Computed values

reaction Ru(dmbd)(CO)3(g) + 5/4 CH3CH2OH(g) → Ru(s) + 5/4 dmbd(g) + 5/4 CH3CHO(g) + 3/2 CO2(g), dmbd: 2,3-dimethylbutadiene
functional: ωB97M-V with measured sublimation enthalpies
remark: this method missed its lab check
change in enthalpy on reaction, ΔH, at 298 K: -0.29 eV

reaction Rh(C2H4)2(acac)(g) + 23/4 O2(g) → Rh(s) + 2 C2H4(g) + 5 CO2(g) + 7/2 H2O(g), acac: acetylacetonate
functional: ωB97M-V with measured sublimation enthalpies
remark: this method missed its lab check
change in enthalpy on reaction, ΔH, at 298 K: -25.13 eV

reaction MoO2I2(g) + H2(g) → Mo(s) + O2(g) + 2 HI(g)
functional: ωB97M(2) with measured sublimation enthalpies
remark: the same calculation in ωB97M-V missed its lab check
change in enthalpy on reaction, ΔH, at 298 K: 4.91 eV